DFT results

(111)-oriented platinum surface [Fm-3m] | RPBE | H adsorption energy (RPBE) -0.33 eV | O adsorption energy (RPBE) 1.50 eV | RPBE adsorption energy of H relative to that of O -1.82 eV
(10-10)-oriented BaMo3Se3 surface [P63/m] | RPBE | H adsorption energy (RPBE) -0.21 eV | ΔE_OH* (RPBE) -1.664 eV | RPBE ΔΔE_ads (H − OH) 1.45 eV
BaAl2Si2 [I4/mmm], (001) surface | RPBE | H adsorption energy (RPBE) 0.23 eV
(111)-oriented BMoTi surface [Cmcm], slab: large | RPBE | H adsorption energy (RPBE) -0.87 eV
HfZnGe2 [P4/nmm], (112) surface | RPBE | H adsorption energy (RPBE) -0.01 eV
B19 IrW | RPBE | H adsorption energy (RPBE) -0.474 eV
Tb3Co2Ge4 [C2/m], (001) surface | RPBE | H adsorption energy (RPBE) -0.83 eV | ΔE_OH* (RPBE) -1.72 eV | RPBE ΔΔE_ads (H − OH) 0.89 eV
Ti2TaNb [Fm-3m], (110) surface, slab: large | RPBE | H adsorption energy (RPBE) -0.985 eV
(001)-oriented Hf4MgN5 surface [I4/m] | RPBE | H adsorption energy (RPBE) -0.327 eV
SiZr3 [P42/n] | RPBE (remark: −1.17 eV on another face) | H adsorption energy (RPBE) -0.94 eV
(111)-oriented Hf3Zn5 surface [Cmcm] | RPBE | H adsorption energy (RPBE) -0.69 eV
(011)-oriented AlCHf3 surface [Cmcm], slab: large | RPBE | H adsorption energy (RPBE) -0.925 eV
ZrVGe [I4/mmm], (001) surface | RPBE | H adsorption energy (RPBE) -0.35 eV
Zr6ON [R32] | RPBE | H adsorption energy (RPBE) -1.041 eV
Zn4BeS5 [I-4], (210) surface | RPBE | H adsorption energy (RPBE) 1.74 eV
CeTe2S [Cmcm], (010) surface | RPBE | H adsorption energy (RPBE) 1.46 eV